According to optB88-vdW//rev-vdW-DF2, the CF$_3$C(O)$_2$CHC(CF$_3$)O(ads) → hfac(ads) + O(ads) step on the Ir(100) surface (hfac: hexafluoroacetylacetonate) (remark: the same calculation in rev-vdW-DF2 missed its lab check) has an activation barrier from the adsorbed reactant of 0.27 eV.